When a (100) film of Sc2Te (about 8 Å thick) is calculated with TM, the electronic DOS in a window of about ±0.2 eV centered on the Fermi energy is 1.229 states/eV per atom.
We ran HSE06 hybrid DFT on neutral O in an interstitial position in Al1 Cr1 La3 S7 [P6$_3$, no. 173] (calculated in a cell of 24 atoms) (remark: doubtful) and found that its theoretical largest energy gap near the Fermi level is 1.812 eV.